Simulation summary

With r2SCANh, we obtain for triclinic Al8 F1 H47 Li8 Rb16 in No. 1 an energy of formation of -0.43 eV per atom.
Calculations on Ge3As2Te6 in R-3m (no spin) with r2SCAN+rVV10 yield an energy of formation of -0.02 eV per atom.
With r²SCAN, we obtain for rhombohedral indium aluminum oxide (InAlO₃) in No. 148 an energy of formation of -2.52 eV per atom.
With r²SCAN, we obtain for SrIn2Sn2 in P-3m1 an energy of formation of -0.38 eV per atom.